DFT results

formula & space group & system & method & result \\
\hline
Ca$_3$Ir$_3$Si$_8$ & No. 216 & 193Ir nuclear gamma resonance (NGR) spectrum & DFT (r2SCAN) & quadrupole splitting (Ir) -0.82 mm/s; field gradient Vzz (Ir) -5.23 ×10²¹ V/m²; field gradient's asymmetry (Ir) 0.36 \\
Au$_4$Cu$_5$ & No. 139 & 197Au nuclear gamma resonance (NGR) spectrum & DFT (r2SCAN) & quadrupole splitting (Au) 0.24 mm/s; field gradient Vzz (Au) 2.22 ×10²¹ V/m²; field gradient's asymmetry (Au) 0.02 \\
AuBa$_4$Sn & No. 15 & 119Sn nuclear gamma resonance (NGR) spectrum & DFT (r2SCAN) & quadrupole splitting (Sn) -0.63 mm/s; field gradient Vzz (Sn) 7.59 ×10²¹ V/m²; field gradient's asymmetry (Sn) 0.22 \\
CoIr$_2$Ti$_3$ & No. 123 & 193Ir nuclear gamma resonance (NGR) spectrum & DFT (r2SCAN) & quadrupole splitting (Ir) -0.20 mm/s; field gradient Vzz (Ir) -1.30 ×10²¹ V/m²; field gradient's asymmetry (Ir) 0.00 \\